Calculations on Sc5AlN6 (P-6m2, #187) with PET-OMAD-S (machine-learned potential) yield an isotropic shear modulus μ (Hill approximation) of 77.45 GPa, a Young's modulus (Voigt–Reuss–Hill average) of 201.5 GPa and a ν_VRH of 0.301.